Computed values

At the r2SCAN+U level, CoLaSr₂O₅ in C2, monoclinic shows a calculated band gap Eg of 1.63 eV.
According to r²SCAN, GaBe₂Ni₄Mn in P4/mmm, tetragonal has a total magnetic moment per atom of 0.00 μ_B/atom.